Simulation summary

Q: What does HSE06 give for a C atom occupying a N lattice site in CaLa2SnN (space group P2/m, no. 10) (1-in-6 replacement)?
A: The substitutional energy is 2.47 eV.

Task: estimate the HSE06 result for the (001) MnSe2O5 surface (space group C2/c, no. 15) (film thickness 5.1 Å).
Answer: net magnetic moment μ 0.62 μB per atom

Q: What does r2SCAN give for a neutral vacancy on the F sublattice in RbNaPtF6 (space group P312, no. 149) (27 atoms per supercell)?
A: The net magnetic moment of the simulation cell (spin only) is 1 μ_B and the max. atomic spin moment ms is 0.634 μ_B.

Task: estimate the rev-vdW-DF2 result for a N atom occupying a C lattice site (next to 1 Si and 3 Ti) in WTiSi3C5 (space group P3m1, no. 156) (1-in-20 replacement) (remark: doubtful: it includes the strain energy of another functional's geometry).
Answer: substitutional energy -2.74 eV

Q: What does LDA give for the (11-20) BeZn4S3Te2 surface (space group R3m, no. 160) (film thickness 5.9 Å)?
A: The conduction band minimum below the vacuum level is 4.05 eV.

Q: What does HSE06 give for a (110) film of Fe5O8 (about 10 Å thick, with Se for the outermost O) (remark: doubtful)?
A: The conduction band minimum below the vacuum level is 5.78 eV.

Q: What does PBEsol give for Rh substituting for Sc in ScAlO3 perovskite (space group Pnma) (1 in 8)?
A: The calculated widest DOS gap near the Fermi level EF is 1.846 eV and the calculated ε(lowest unoccupied) − ε(highest occupied) is 1.846 eV.

Task: estimate the r²SCAN+D3(BJ) result for a neutral Ge-on-Sn antisite defect (site 3 of 3) in Sn3GeO8 (space group Cm, no. 8) (relative to the pure elements, supercell of 36 atoms).
Answer: formation energy E_f 0.38 eV

Task: estimate the LDA result for the (001) surface of Mo (space group Pm-3n) (3.1 Å film).
Answer: calculated electronic band gap 0.00 eV
When bulk Mo (phase not stated) is measured, the band gap is 0 eV (a metal, no gap).

Task: estimate the PBEsol result for the (010) KGeF2Cl surface (space group P21/m, no. 11) (film thickness 5.9 Å).
Answer: conduction band minimum below the vacuum level 2.32 eV

Task: estimate the HISS result for the (100) In5P2AsSb2 surface (space group Imm2, no. 44) (film thickness 4.4 Å) (remark: doubtful: it includes the strain energy of another functional's geometry).
Answer: surface energy σ 0.46 J m⁻²

Q: What does MACE-MPA-0 (machine-learned potential) give for Ca2Ni2GaC (space group Immm, no. 71) (remark: without LO-TO splitting)?
A: The highest phonon wavenumber at q = 0 (without LO–TO splitting) is 799 1/cm.

Task: estimate the rev-vdW-DF2 result for Sn3Si5Ge8 (space group R3m).
Answer: formation enthalpy 0.11 eV per atom

Q: What does rev-vdW-DF2 give for an atomically thin sheet of GaSeF (space group Pnnm, no. 58) (number of layers: 2)?
A: The energy of cleavage is 0.34 J m⁻².

Q: What does PBEsol give for the (100) Ni5Zn2As surface (space group I4/mmm, no. 139) (film thickness 7.2 Å) (remark: doubtful)?
A: The density of states N(E) averaged over approximately EF ± 0.2 eV is 0.884 states/eV per atom.

Task: estimate the HSE06 result for a Mg atom occupying a Li lattice site (4-fold site) in K2Li3I5 (space group C2/m, no. 12) (1-in-9 replacement).
Answer: calculated widest DOS gap near the Fermi level EF 3.241 eV, calculated ε(lowest unoccupied) − ε(highest occupied) 1.048 eV, net magnetic moment of the simulation cell (spin only) 1 μ_B and max. atomic spin moment ms 0.373 μ_B

Q: What does PBEsol give for V2WSi2 (space group P4/mbm, no. 127)?
A: The formation enthalpy is -0.44 eV per atom.

Task: estimate the PBEsol result for CoCu2Al2 (space group I4mm).
Answer: density of states N(E) averaged over approximately EF ± 0.4 eV 0.479 states/eV per atom, near-EF spin polarization -1.92 % and max. atomic spin moment ms 0.368 μ_B

Q: What does GAM give for the (100) CaAl2Te4 surface (space group P4/nbm, no. 125) (film thickness 12.0 Å)?
A: The conduction band minimum below the vacuum level is 3.96 eV.

Q: What does HSE06 give for Ta5NbAs3P3 (space group P3m1)?
A: The density of states N(E) averaged over approximately EF ± 0.4 eV is 0.132 states/eV per atom.

Task: estimate the PBEsol result for the (110) surface of Ba2CdP2 (space group Cmc21) (12.9 Å film).
Answer: conduction band minimum below the vacuum level 1.82 eV

Task: estimate the HSE06 result for the (110) Hf2ZrCo3 surface (space group P4/mmm, no. 123) (film thickness 4.4 Å).
Answer: calculated electronic band gap 0.00 eV

Task: estimate the MACE-MPA-0 (machine-learned potential) result for Cs2InCrI2Cl4 (space group I4/mmm).
Answer: formation enthalpy -1.37 eV per atom

Q: What does MACE-MPA-0 (machine-learned potential) give for Mg2Y2Ag3Au (space group I4mm, no. 107)?
A: The formation enthalpy is -0.40 eV per atom.

Q: What does r2SCAN give for a neutral vacancy on the O sublattice (next to 1 Co) in Sr4TiCoO8 (space group Cmmm, no. 65) (relative to the pure elements, supercell of 28 atoms) (remark: doubtful: the run may have ended in a false, metastable or unconverged electronic or spin state)?
A: The formation energy E_f is 3.32 eV.

Task: estimate the r²SCAN+rVV10 result for a neutral C-on-Ti antisite defect in TiNbCAs (space group P-3m1, no. 164) (relative to the pure elements, supercell of 32 atoms).
Answer: formation energy E_f 7.52 eV

Task: estimate the HSE06 result for the (10-10) Zr2Si surface (space group P-62m, no. 189) (film thickness 12.7 Å).
Answer: density of states N(E) averaged over approximately EF ± 0.2 eV 0.582 states/eV per atom

Q: What does PBEsol give for Pt7Ag5 (space group Pmm2, no. 25)?
A: The density of states N(E) averaged over approximately EF ± 0.4 eV is 0.758 states/eV per atom.

Task: estimate the TPSS result for HgB2SnO6 (space group R-3) (remark: doubtful: it includes the strain energy of another functional's geometry).
Answer: formation enthalpy -1.77 eV per atom

Q: What does HSE06 give for Ga5Al2As5Sb2 (space group Cm)?
A: The calculated widest DOS gap near the Fermi level EF is 0.379 eV and the calculated ε(lowest unoccupied) − ε(highest occupied) is 0.379 eV.

Q: What does MS0 give for Nb2SiC (space group P63/mmc, no. 194)?
A: The volume per atom is 13.8 Å³ per atom.

Q: What does r²SCAN+rVV10 give for an As atom occupying a Sn lattice site in SnSb2Te4 (space group R-3m, no. 166) (1-in-4 replacement)?
A: The substitutional energy is 1.47 eV.